- reaction H2* → 2 H* on Ru(0001) precovered with 2.0 tmm per nm², 1.02 nm² cell, tmm: trimethylenemethane: rev-vdW-DF2 TS bond distance of the cleaving H–H bond 1.11 Å, ν$_{imag}$ of the transition state (magnitude, slab frozen) 620 cm^-1, net Bader charge of the adsorbate at the transition state -0.14 e
- TaNI$_{2}$* + H* → TaNI* + HI* on the N-terminated ε-TaN(10$\bar{1}$1) surface: harmonic transition-state theory on optB88-vdW//rev-vdW-DF2 (remark: the same calculation in rev-vdW-DF2 missed its lab check on barriers; only an estimate, as no saddle converged) log10 k$_{fwd}$ (s⁻¹ per site, unit coverages) at 200 °C -14.4, log10 k$_{fwd}$ (s⁻¹ per site, unit coverages) at 300 °C -9.7, log10 k$_{fwd}$ (s⁻¹ per site, unit coverages) at 400 °C -6.4, log₁₀(k_−1/s⁻¹), reverse step, per site with θ = 1 for each reacting adsorbate, T = 300 °C 11.3
- zinc-blende ZnS(110), with one H2S for each top Zn, a third of them split into SH and H, etch step *Zn + *SH + HBr(g) → *Zn-Br + H2S(g) (HBr turning SH into H2S), 1.22 nm² surface cell: ωB97M-V//r2SCAN+rVV10 (remark: not checked against measurements; the product is barely a minimum; the reference surface relaxed to a lower form) reaction energy from the separated reactants to the adsorbed products, before desorption -0.08 eV
- MoO$_{2}$Cl$_{2}$ on defective single-layer MoS$_{2}$ (unsupported), with 1 in 16 S sites of the top S layer vacant, coverage 0.72 per nm², reacted: split into MoOCl2 (on S) and O (on Mo), 1 Mo-O bond opened: HSE06-D3//r2SCAN+rVV10 (remark: not checked against measurements; other products may be lower) E$_{ads}$ for reactive adsorption from the gas phase (negative if exothermic) -1.93 eV
- short-circuited TiN(111)/Al$_{0.67}$Sc$_{0.33}$N(0001)/TiN(111) capacitor with a wurtzite film and Ti-terminated electrodes, 8 cation planes thick, ordered alloy with zigzag chains of the rarer cation, rock-salt TiN strained to fit the film, abrupt single-domain model, with 1/3 N removed for each outermost cation at its top interface, polarized toward the top interface: LDA on r2SCAN+rVV10 geometries (remark: not checked against measurements; the electrode is strained by up to 5.6%) Φ$_{n}$(top interface) − Φ$_{n}$(stoichiometric top interface) -1.10 eV
- two-atom system of uncharged Te and I in free space, lowest-lying state found, unrestricted orbitals: scalar-relativistic ωB97M-V (remark: unlike r2SCAN's) number of spin-up minus spin-down electrons with the atoms 0.35 Å apart 1, number of spin-up minus spin-down electrons with the atoms 0.9 Å apart 3
- the gas-phase reaction Zr(OiPr)4 + H2O → Zr(OH)(OiPr)3 + iPrOH: transition-state theory on r2SCAN-D4//PBE0-D3(BJ) (remark: not checked against measurements; the saddle lies below the separated products; a structure keeps a stray imaginary mode; the reactants first form a complex; the barrier from the reactants' complex may be much higher) base-10 logarithm of the per-molecule reaction rate in s⁻¹ at 200 °C and p(co-reactant) = 100 Pa 2.4, base-10 logarithm of the per-molecule reaction rate in s⁻¹ at 300 °C and p(co-reactant) = 100 Pa 2.0, base-10 logarithm of the per-molecule reaction rate in s⁻¹ at 400 °C and p(co-reactant) = 100 Pa 1.8
- wurtzite Al0.75Sc0.25N with Hf on 6.25% of the cation sites and compensating vacancies on 2.08% of the cation sites, stress-free, one quasi-random Al32Sc12Hf3N48 cell, single domain: HSE (remark: the same calculation in r2SCAN+rVV10 missed its lab check) d33 piezoelectric coefficient 21.8 pm/V, d31 piezoelectric coefficient -7.5 pm/V, d15 piezoelectric coefficient -1.9 pm/V, d33,f piezo coefficient of a clamped thin film (c-axis direction) 12.90 pm/V
- amorphous Ga-Zn oxide (Ga:Zn = 1:2), Zn atom (bonded to 4 O at 1.93 to 2.12 Å), defect-free, quenched sample 1: r²SCAN (remark: such values missed their lab check; a learned potential made the glass) nuclear quadrupole coupling constant C_Q of ⁶⁷Zn 19.5 MHz, asymmetry parameter η of the electric field gradient tensor 0.71
- short-circuited metal-insulator-metal stack (metal: Mo(110), insulator: wurtzite AlN(0001)), film: 8 cation layers, single domain, electrodes: BCC Mo strained to film, interfaces: abrupt: PBEsol on r2SCAN+rVV10 geometries (remark: the same calculation in HSE06 missed its lab check) electron barrier height for polarization directed away from the interface 1.85 eV, electron barrier Φ$_{e}$ at the interface with positive bound polarization charge 2.44 eV, hole SBH at the interface on the tail side of the polarization vector 2.39 eV, hole injection barrier at the electrode to which the polarization points 1.79 eV
- amorphous Ga-Zn mixed oxide with a molar Ga-to-Zn ratio of 2:1, O atom (neighbours Ga at 1.87 Å (which has 5 O), Ga at 1.92 Å (5 O), Zn at 1.93 Å (3 O); 1.81 Å from the defect) at an O vacancy holding one H (charge 0; as H on metal; the missing O was bonded to 2 Ga and 1 Zn; nearest metals Ga at 1.9 Å, Ga at 2.0 Å, Zn at 2.1 Å, Ga at 2.6 Å and Zn at 3.1 Å): LAK on r2SCAN geometries (remark: a learned potential made the glass; this form is never the stable one in HSE06) site-projected s spin magnetisation (PAW sphere) 0.009 electrons, n$_{p}$↑ − n$_{p}$↓ within the atomic PAW sphere 0.088 electrons
- gaseous indium triiodide (InI3), In atom (bonded to 3 I), isolated molecular species: RPBE ΔSCF on r2SCAN+rVV10 geometries (remark: its lab check passed, but lacked some of these elements; its calibration, in a metal, may not carry over) In 3d5/2 ionization potential (IP, relative to vacuum, aligned to one experimental line) 452.16 eV
- titanium disilicide (Cmcm), site-exchange disorder, degree of long-range order η = 0.50, 1 for perfect order, 0 for a random alloy: GGA-PBEsol (remark: the lattice partly rebuilt itself on relaxing; a cell changed shape, which a film might not allow) ρ 3.99 g/cc, (V − V$_{perfect}$)/V$_{perfect}$ at equal number of lattice sites (uncertainty ≥ 0.5 pp) 3.6 %
- solid W2(O2CCF3)4, molecules joined by long bonds, space group P-1, 1 formula unit per primitive cell, hypothetical packing copied from the Mo analogue: r2SCAN+rVV10//rev-vdW-DF2 (remark: the same calculation in rev-vdW-DF2 missed its lab check on differences between like compounds; melting and decomposition are ignored; a very soft mode may overstate the entropy and pressure) log₁₀[p$_{vap}$(25 °C)/Pa] -9.8, log₁₀[p$_{vap}$(50 °C)/Pa] -7.5, log₁₀[p$_{vap}$(100 °C)/Pa] -4.0, log₁₀[p$_{vap}$(150 °C)/Pa] -1.3, sublimation point at 1 Torr 512 K
- Ta3Be2 (P4/mbm): GGA-PBEsol length of lattice vector a 6.446 Å, unit-cell edge length c 3.3225 Å [measured: a = 6.5, c = 3.32 Å (U3Si2 type)]
- thermal ALD of NbSi2 on Si-terminated NbSi2(10-12) from NbH3Cp2, then SiH2I2, doses: 10 Pa for 2 s then 100 Pa for 10 s, with 5 s purges: a mean-field microkinetic model on rev-vdW-DF2 (worse than guessing on published processes) (remark: this model missed its lab check; the model has no sink for the precursor's carbon, so any that stays limits growth; saturation is unsure, as dense layers rebuild the surface; no growth of NbSi2, with solid SiC favoured; that may be false, as this functional puts deposition too far uphill) net number of Nb atoms deposited per unit area per cycle at 200 °C 0.00 atoms/nm², net number of Si atoms deposited per unit area per cycle at 200 °C 0.00 atoms/nm², net number of Nb atoms deposited per unit area per cycle at 300 °C 0.00 atoms/nm², net number of Si atoms deposited per unit area per cycle at 300 °C 0.00 atoms/nm², net number of Nb atoms deposited per unit area per cycle at 400 °C 0.00 atoms/nm², net number of Si atoms deposited per unit area per cycle at 400 °C 0.00 atoms/nm²
- SiO$_{2}$(101) surface (α-cristobalite) bearing 4.9 OH/nm² as single silanols, reaction OH* + aniline → NHPh* + H2O (surface group's replacement), 1.63 nm² surface cell: transition-state theory on rev-vdW-DF2//r2SCAN+rVV10 (remark: not checked against measurements) log10 of the reaction rate per free site in s⁻¹ from the gas at 1 Torr and 100 °C -15.0, log10 of the reaction rate per free site in s⁻¹ from the gas at 1 Torr and 200 °C -11.9, log10 of the reaction rate per free site in s⁻¹ from the gas at 1 Torr and 300 °C -9.9, log10 of the reaction rate per free site in s⁻¹ from the gas at 1 Torr and 400 °C -8.4, log k (base 10, s⁻¹) referenced to the adsorbed state, T = 100 °C -11.3, log k (base 10, s⁻¹) referenced to the adsorbed state, T = 200 °C -6.3
- p(2×2)-O/Ir(111) (0.25 ML, fcc hollow), Cl atom (bonded to Si, and to Ir of the surface) of intact adsorbed Si2Cl6, at a coverage of 0.98/nm²: PBEsol ΔSCF on r2SCAN+rVV10 geometries (remark: its lab check passed, but had no case like this; at best metastable, as a reacted form is lower) Cl 2p3/2 core-level binding energy relative to E$_{F}$ (calibrated against one experimental peak) 199.53 eV
- the reaction AlI2* → AlI* + I* on Al/Co-terminated CoAl(110): rev-vdW-DF2 (remark: this method puts whole depositions too far uphill; a bond is so stretched that an adsorbate may be little more than its pieces) ΔE$_{rxn}$ (species adsorbed separately) -0.16 eV
- h-BN-like GaN constrained to flat layers with 25% cation-site Sc forming continuous columns along [0001], Ga$_{36}$Sc$_{12}$N$_{48}$ supercell, zero stress: r²SCAN (remark: not checked against measurements) energy above the wurtzite phase 289.2 meV per formula unit
- gaseous HfCl4(OH2), name: aquatetrachlorohafnium: r2SCAN-D4//ωB97X-D3(BJ) (remark: not checked against measurements) IE_v 10.54 eV, adiabatic ionisation energy 9.97 eV, electron affinity at the fixed neutral geometry 0.49 eV, AEA 0.91 eV, vertical photodetachment energy of the anion 1.98 eV
- transition state in the aqueous cleavage of the Ge-H bond of GeH(GeH3)2-H (a cluster model of germanium) by HF2⁻ with NH4⁺, 3 further explicit waters, etchant at 1 mol/L, its parts already together, direct path with no adduct; at this point: 2 Ge-F bonds form, Ge-H breaks and H transfer: B3LYP-D4/C-PCM r(Ge–H_leaving) 1.933 Å, magnitude of the imaginary wavenumber 560 cm^-1
- gas-phase negative ion formation via e⁻ + CHFClI → CFClI⁻ + H: r2SCAN-D4//ωB97X-D3(BJ) (remark: not checked against measurements) thermochemical reaction threshold ΔE(0 K) 1.55 eV
- tetragonal (P42/nmc) HfO2 with La on 6.25% of the cation sites, Si on 3.12% of the cation sites and compensating vacancies on 1.56% of the O sites, stress-free, one quasi-random Hf29La2SiO63 cell: GGA-PBEsol (remark: not checked against measurements; the tetragonal cell is distorted, and is tetragonal only on average; the cell is held, and may deform if free) one third of the trace of the optical dielectric tensor 5.06
- two-atom system of uncharged S and Fe in free space, lowest-lying state found, unrestricted orbitals: scalar-relativistic CCSD(T) (remark: unlike r2SCAN's) number of spin-up minus spin-down electrons with the atoms 1.2 Å apart 0.00, number of spin-up minus spin-down electrons with the atoms 1.3 Å apart 2, number of spin-up minus spin-down electrons with the atoms 1.4 Å apart 2
- Si-terminated MoSi$_{2}$(10$\bar{1}$1) slab (hexagonal bulk structure) with HBr adsorbed: r2SCAN+rVV10//rev-vdW-DF2 (remark: the same calculation in rev-vdW-DF2 missed its lab check on binding energies) ΔG$_{ads}$ (harmonic approximation, 200 °C, 10 Pa) 0.71 eV, ΔG$_{ads}$ (harmonic approximation, 300 °C, 10 Pa) 0.91 eV, ΔG$_{ads}$ (harmonic approximation, 400 °C, 10 Pa) 1.11 eV
- the gas-phase reaction [MnI2]2 → 2 MnI2: PBE0-D3(BJ) (remark: not checked against measurements; a ground state's spin is unsure) ΔH_298K of dissociation 145.3 kJ mol⁻¹, entropy change of the reaction at 298 K and 1 bar 171 J/(mol K)
- rhombohedral LaAlO3 (R-3c), N on O's site, charge +3: r²SCAN Bader charge on a single O atom at 1.8 Å from the defect centre -0.99 e, Bader charge on a single Al atom at 1.9 Å from the defect centre 2.47 e, Bader charge on a single O atom at 2.1 Å from the defect centre -1.00 e, mean Bader charge on 2 La atoms at 2.6 Å from the defect centre 2.15 e, Bader charge on a single Al atom at 2.6 Å from the defect centre 2.49 e, Bader charge on a single O atom at 2.7 Å from the defect centre -1.58 e
- HfO$_{2}$/In-terminated InP(001), O atom (bonded to 4 Hf at 2.17 to 2.28 Å; 1.7 Å into the amorphous HfO2 from the interface) in a stack: r2SCAN ΔSCF on HSE06 geometries (remark: atoms' shifts narrowly missed their lab check; one small model of the interface) O 1s CLS vs. mean BE inside a-HfO$_{2}$ -0.06 eV
- gas-phase dissociative electron attachment e⁻ + (SiMe2OMe)2O → CH3Si(O)(CH3)OSi(CH3)2OCH3⁻ + CH3, parent molecule: 1,3-dimethoxytetramethyldisiloxane: B2GP-PLYP-D3(BJ)//ωB97X-D3(BJ) (remark: not checked against measurements) thermochemical reaction threshold ΔE(0 K) 0.52 eV
- two-atom system of uncharged B and I in free space, lowest-lying state found, measured from the free-atom dissociation limit: scalar-relativistic MP2 (remark: not checked against measurements) interatomic potential at 0.5 Å 600.6 eV, interatomic potential at 0.6 Å 350.7 eV, interatomic potential at 0.7 Å 212.9 eV, interatomic potential at 0.8 Å 135.3 eV, interatomic potential at 0.9 Å 89.12 eV, interatomic potential at 1 Å 58.97 eV
- β-Si3N4 (P63/m), Mn on Si's site, charge -2, spin 5/2, about Cs symmetry, nucleus: N with 2 Si at 1.64 Å and 1 Mn at 1.99 Å, 1.99 Å from the atom with the most spin: r2SCAN on HSE06 geometries ¹⁴N quadrupole coupling constant e²qQ/h 1.37 MHz, integrated spin magnetization in the atom's Voronoi volume 0.086 electrons